Simulation summary

amorphous oxide with a metal composition of In:Ga:Zn = 3:1:1, O atom (neighbours Ga at 1.93 Å (which has 5 O), Zn at 2.08 Å (5 O), In at 2.18 Å (6 O), In at 2.34 Å (6 O)), defect-free, quenched sample 7, 1 eV broadening, energy scale calibrated to ZnO's measured peak by r2SCAN with a full core hole (remark: such values missed their lab check; a learned potential made the glass) => photon energy of the 5th of 5 absorption maxima at the oxygen K edge 545.5 eV
amorphous oxide with a metal composition of In:Ga:Zn = 2:1:3, O atom (neighbours Ga at 1.87 Å (which has 5 O), Zn at 1.97 Å (4 O), In at 2.18 Å (6 O), In at 2.49 Å (6 O)), defect-free, quenched sample 6, 1 eV broadening, energy scale calibrated to ZnO's measured peak by LAK with a full core hole on r2SCAN geometries (remark: such values missed their lab check; a learned potential made the glass) => photon energy of the 5th of 5 absorption maxima at the oxygen K edge 546.0 eV